Simulation summary

With r2SCAN, we obtain for YZnAl3 in #107 a g(EF) of 0.32 per eV per atom.
With r2SCAN, we obtain for Co2Al in #63 a g(EF) of 0.70 per eV per atom.
Calculations on Sc4AgAu3 in #166 with r2SCAN yield a g(EF) of 0.60 per eV per atom.
With r2SCAN, we obtain for Mo3RuB3 in #63 a g(EF) of 0.54 per eV per atom.
With r2SCAN, we obtain for Pd6PtGe2 in #166 a g(EF) of 0.41 per eV per atom.
Calculations on Ca3GaSi3 in #44 with r2SCAN yield a g(EF) of 0.37 per eV per atom.
Calculations on VMnP in #189 with r2SCAN yield a g(EF) of 0.51 per eV per atom.
Calculations on Ti3Ni2Rh in #10 with r2SCAN yield a g(EF) of 0.85 per eV per atom.
Calculations on Y3Ir2Al9 in #71 with r2SCAN yield a g(EF) of 0.24 per eV per atom.
With r2SCAN, we obtain for HfTaMn in #107 a g(EF) of 0.84 per eV per atom.
Calculations on Ni6Pt12Cu in #148 with r2SCAN yield a g(EF) of 1.04 per eV per atom.
With r2SCAN, we obtain for Mg2Rh in #189 a g(EF) of 0.32 per eV per atom.